First-principles data

Formula, Symmetry, Functional, Result
SrK10Si12, I-43m, DFT (r2SCAN), electron effective mass 1.40 m_e
AuPuBr4, C2/c, r2SCAN+rVV10, volume 33.5 Å³/atom
C14H18O2, P-1, r2SCAN+rVV10, bulk modulus 12 GPa
Pt3Cu4Au, I4/mmm, DFT (r2SCAN), states at the Fermi level per eV per atom of its element (Pt 5d) 0.41; states at the Fermi level per eV per atom of its element (Cu 3d) 0.17; states at the Fermi level per eV per atom of its element (Au 5d) 0.13
CaBiBF10, P21/c, DFT (r2SCAN), elastic constant (C11) 67.0 GPa; elastic constant (C12) 23.8 GPa; elastic constant (C13) 19.2 GPa; elastic constant (C22) 66.3 GPa; elastic constant (C23) 32.8 GPa; elastic constant (C33) 39.6 GPa
SnPtS3, Pnma, r2SCAN+rVV10, interband ε2 (0.5 eV) 2.0; interband ε2 (0.75 eV) 2.4; interband ε2 (1 eV) 8.4; interband ε2 (1.25 eV) 13; interband ε2 (1.5 eV) 13; interband ε2 (2 eV) 10
Ca2PdAl3, P63/mmc, DFT (r2SCAN), "electrons per atom (filled shells, Pd 4d) 9.4; band centre from the Fermi level (filled shells, Pd 4d) -3.45 eV; electrons per atom (filled shells, Al 3p) 2.7; band centre from the Fermi level (filled shells, Al 3p) -2.58 eV"
Ni7TiSb2As2, I4/mmm, DFT (r2SCAN), "electrons per atom (filled shells, Ti 3d) 2.9; band centre from the Fermi level (filled shells, Ti 3d) -2.97 eV; electrons per atom (filled shells, Ni 3d) 8.8; band centre from the Fermi level (filled shells, Ni 3d) -2.43 eV; electrons per atom (filled shells, Sb 5s) 1.8; band centre from the Fermi level (filled shells, Sb 5s) -9.62 eV"
Ni6Nb3Ta4, R-3m, DFT (r2SCAN), elastic constant (C11) 369 GPa; elastic constant (C12) 157 GPa; elastic constant (C13) 144 GPa; elastic constant (C33) 379 GPa; elastic constant (C44) 80.7 GPa; elastic constant (C14) 2.4 GPa
MnNb2Si2, C2/m, DFT (r2SCAN), log moment slope with log volume 2.24; hydrostatic bulk modulus 181 GPa
Ir3Si, I4/mcm, DFT (r2SCAN), states at the Fermi level per eV per atom of its element (Ir 5d) 0.70; states at the Fermi level per eV per atom of its element (Si 3p) 0.046
BaSrNBr, R3m, r2SCAN+rVV10, distance to the next valence band 0.01 eV